Calculated properties

formula & space group & functional & result \\
\hline
Au$_2$Sc$_2$Ca & P4/mbm & r²SCAN & imaginary dielectric function ε$_2$ (interband only) at 0.5 eV 76; imaginary dielectric function ε$_2$ (interband only) at 0.75 eV 33; imaginary dielectric function ε$_2$ (interband only) at 1 eV 29; imaginary dielectric function ε$_2$ (interband only) at 1.25 eV 31; imaginary dielectric function ε$_2$ (interband only) at 1.5 eV 20; imaginary dielectric function ε$_2$ (interband only) at 2 eV 12 \\
Sn$_2$Zn & Fm$\bar{3}$m & r²SCAN & average volume per atom 24.9 Å^3/atom \\
Y2NiPt & Pmc21 & r²SCAN & Y 4d partial density of states at the Fermi level per eV per Y atom 0.80; Ni 3d partial density of states at the Fermi level per eV per Ni atom 0.31; Pt 5d partial density of states at the Fermi level per eV per Pt atom 0.12 \\
NpAg$_5$S$_5$ & C2/m & r²SCAN & N(E$_F$) with SOC 0.27 per eV per atom \\
InNiDy & P$\bar{6}$2m & r²SCAN & optical reflectivity R at 450 nm 50 %; optical reflectivity R at 550 nm 55 %; optical reflectivity R at 633 nm 51 %; optical reflectivity R at 650 nm 51 % \\
C$_{16}$H$_{30}$N$_2$O$_4$ & C2 & r²SCAN+rVV10 & energy above the ground-state hull 88 meV per atom; cohesive energy 4.44 eV atom⁻¹; density ρ 1.23 g/cm^3 \\
AuRb$_2$H$_3$ & C2/c & r²SCAN & theoretical E$_g$^dir 1.43 eV; theoretical E$_g$ (with SOC) 1.34 eV \\
RbMgPO4·6H2O & Pmn21 & r²SCAN + SOC & hole-band spin splitting 2 meV; energy separation of the spin-split conduction bands 0.00 meV \\
Th$_2$LiCs$_3$S$_6$ & C2/m & r²SCAN+rVV10 & enthalpy of formation -1.93 eV atom⁻¹ \\
C$_{15}$H$_{12}$AgF$_3$N$_4$O$_3$S & P$\bar{1}$ & r²SCAN+rVV10 & enthalpy of formation -0.32 eV atom⁻¹ \\
PdNiSrAs$_2$ & P4/nmm & r²SCAN & imaginary dielectric function ε$_2$ (interband only) at 3 eV 5.6; imaginary dielectric function ε$_2$ (interband only) at 5 eV 7.2 \\
Li$_{20}$Si$_3$P$_3$S$_{23}$Cl & Pm & r²SCAN & principal component of the electric field gradient at the chlorine site 12.8 ×10²¹ V/m²; Cl quadrupolar asymmetry parameter η$_Q$ 0.21; magnitude of e²qQ/h at the Cl site 25.4 MHz; highest Cl NQR frequency 12.8 MHz \\
PtKRbS$_2$ & Imm2 & r²SCAN+rVV10 & average QTAIM atomic volume of Rb 25.2 Å³; average QTAIM atomic volume of K 20.9 Å³; average QTAIM atomic volume of Pt 23.8 Å³; average QTAIM atomic volume of S 27.1 Å³ \\
Al$_2$ZnHf$_2$ & C2/m & r²SCAN & product of resistivity and electron mean free path along the least favourable axis 31.2 ×10⁻¹⁶ Ω m² \\
LaIrZn & Pnma & r²SCAN & magnitude of e²qQ/h at the Zn site 5.72 MHz; highest Zn NQR frequency 1.51 MHz \\
PtPdTi$_6$ & Pm$\bar{3}$ & r²SCAN & electronic DOS at the Fermi energy 0.79 per eV per atom \\
AlGaNiLa & R3m & r²SCAN & enthalpy of formation -0.57 eV atom⁻¹ \\
Ga$_2$PdNb & P4/mmm & r²SCAN & electronic DOS at the Fermi energy 0.41 per eV per atom \\
Nb$_3$Hf$_2$Ge$_4$ & Pnma & r²SCAN & elastic stiffness C44 102 GPa; elastic stiffness C55 88.1 GPa; elastic stiffness C66 85.8 GPa \\
CuBiNa$_2$F$_8$ & P$\bar{1}$ & HSE06 & theoretical bandgap energy 1.33 eV \\
C$_{16}$H$_{20}$CoN$_{14}$S$_2$ & P$\bar{1}$ & r²SCAN+rVV10 & enthalpy of formation -0.01 eV atom⁻¹ \\
Bi$_2$Ag$_2$O$_2$SeS & P4mm & r²SCAN shifted to the HSE06 gap + SOC & theoretical absorption onset relative to the band gap 0.40 eV; absorption threshold for vertical transitions at α = 10 μm⁻¹ 1.96 eV; absorption coefficient at 589 nm from direct transitions 16 per μm; maximum theoretical PV efficiency for a 0.5-micrometer-thick absorber (direct absorption only) 21.0 % \\
InZr$_4$C$_2$Se & P$\bar{6}$m2 & r²SCAN & average volume per atom 17.5 Å^3/atom \\
GeNTe & C2/m & r²SCAN+rVV10 & principal component of the electric field gradient at the germanium site -3.43 ×10²¹ V/m²; Ge quadrupolar asymmetry parameter η$_Q$ 0.03; magnitude of e²qQ/h at the Ge site 16.2 MHz; highest Ge NQR frequency 2.71 MHz; principal component of the electric field gradient at the nitrogen site -11.3 ×10²¹ V/m²; N quadrupolar asymmetry parameter η$_Q$ 0.02 \\
Y8Pd2Cu & C2/m & r²SCAN & mean Bader charge on yttrium atoms 1.05 e; mean Bader charge on palladium atoms -2.90 e; mean Bader charge on copper atoms -2.60 e \\
BiY$_2$Rb$_2$O$_6$ & C2/m & r²SCAN & average volume per atom 18.8 Å^3/atom \\
SnCr$_2$Cs$_3$Cl$_9$ & C2 & r²SCAN+U+rVV10 & occupation n_5p per Sn atom 1.4; occupation n_3p per Cl atom 5.6; barycentre of the filled part of the Cl 3p band referenced to the valence band edge E$_v$ -3.71 eV \\
VDy$_2$O$_5$ & P2$_1$/c & r²SCAN+U & electron effective mass m* 6.80 m_0 \\
Ga$_5$InZn & P4/mmm & r²SCAN & Zn 3d partial density of states at the Fermi level per eV per Zn atom 0.014; In 5s partial density of states at the Fermi level per eV per In atom 0.12; In 5p partial density of states at the Fermi level per eV per In atom 0.25; Ga 4s partial density of states at the Fermi level per eV per Ga atom 0.11; Ga 4p partial density of states at the Fermi level per eV per Ga atom 0.26 \\
Zn$_5$Ni$_6$Ge & Immm & r²SCAN & optical reflectivity R at 450 nm 41 %; optical reflectivity R at 550 nm 54 %; optical reflectivity R at 633 nm 62 %; optical reflectivity R at 650 nm 62 % \\
SrMgAl & Imm2 & r²SCAN & closest Al–Al contact distance 2.86 angstrom; NN Mg–Al separation 2.92 angstrom; NN Sr–Al separation 3.42 angstrom; NN Sr–Mg separation 3.47 angstrom \\
PuPdHg$_2$O$_6$ & C2/m & r²SCAN & m$_h$* (∥ b) 1.6 m_0; valence-band hole effective mass at an angle of 6° to c 3.1 m_0; effective mass of holes at 6° to the bc-plane normal 18 m_0 \\